Calculated properties

Formula & Symmetry & Case & Theory & Remark & Result & experiment \\
\hline
BeZnSe2 & Cm & - & r2SCAN0 & - & calculated band gap E$_g$ 4.48 eV & - \\
TaTiVZrS$_8$ & P2/m & - & r2SCAN+D3(BJ) & - & calculated density 4.341 g/cm³; average nearest-neighbor distance 2.442 Å; lattice parameter a 6.020 Å; cell parameter along the b axis 3.461 Å; cell length c 11.52 Å; conventional unit cell angle β 90.03 ° & - \\
VWMnGe & F-43m & - & SOGGA & not the ground state; doubtful & N(E) within ~0.2 eV of E$_F$ 0.830 states/eV per atom; average band velocity magnitude at E$_F$ 3.135 10⁵ m/s; G$_{VRH}$ 62.18 GPa; E$_{Hill}$ 172.3 GPa; single-crystal elastic constant C11 296.3 GPa; single-crystal elastic constant C12 229.0 GPa & - \\
Sc$_6$MgZnO$_2$ & Fm-3m & (110) plane strained biaxially by -0.8% & HSEsol & - & calculated band gap E$_g$ 0.00 eV & - \\
Ni$_3$P$_2$ & P-4m2 & +2% [100] uniaxial strain & SevenNet-l3i5 (machine-learned potential) & - & cell volume per atom 12.3 Å3/atom & - \\
TaMo$_2$W$_3$Al$_2$ & C2 & - & PBEsol & - & formation enthalpy -0.16 eV atom⁻¹ & - \\
N & Immm & at 6 GPa & LDA & doubtful: it relaxed to a cell whose proportions differ from the given one's by over 8% & cell volume per atom 11.9 Å3/atom & - \\
AgSc$_2$AlO$_5$ & P3m1 & - & HSE06 & - & photon energy at which the absorption coefficient reaches 10 μm⁻¹ 2.683 eV; reflectance at 589 nm 15.23 %; optical constant n at 589 nm 2.279; extinction coefficient k at 589 nm 0.053; optical constant n at 193 nm 2.551; extinction coefficient k at 193 nm 0.457 & - \\
SiO$_2$ & Fd-3m & - & PBEsol & - & calculated density 1.941 g/cm³; average nearest-neighbor distance 1.610 Å; lattice parameter a 7.437 Å; minimum nearest-neighbour distance for Si 1.610 Å & density 2.2 g/cm³ (β-cristobalite, high-temperature form), a = 7.13 Å (high cristobalite (cubic), high-temperature form, called alpha in source) \\
Hg$_3$Sn$_3$S$_2$Te$_4$ & P4mm & - & r²SCAN & - & formation enthalpy -0.18 eV atom⁻¹ & - \\
Bi$_2$Ga$_2$Te$_3$S$_3$ & Pm & - & r2SCAN+rVV10 & - & formation enthalpy -0.34 eV atom⁻¹ & - \\
Ga$_8$P$_4$As$_3$Sb & P3m1 & -1% [11-20] uniaxial strain & r²SCAN & doubtful: the k-mesh, or the interpolation on it, may be too coarse & shortest center-to-vertex distance in the Sb coordination polyhedron 2.529 Å; maximum distance from Sb to its first-shell neighbors 2.642 Å & - \\
InAl$_3$AsSb$_3$ & Pmm2 & - & HSE06 & - & calculated band gap E$_g$ 1.25 eV & - \\
Rb$_2$CuAuI$_6$ & I4/mmm & - & HSE06 & - & calculated minimum direct band gap 1.470 eV & - \\
HfC$_{12}$ & Fm-3m & - & r²SCAN & - & calculated density 5.814 g/cm³; average nearest-neighbor distance 1.540 Å; lattice parameter a 7.170 Å; average of the 5 shortest interatomic distances from the C site 1.738 Å & - \\
Pt$_5$CuP & P4/mmm & (001) plane strained biaxially by +1.5% & vdW-DF-C09 & - & cell volume per atom 15.0 Å3/atom & - \\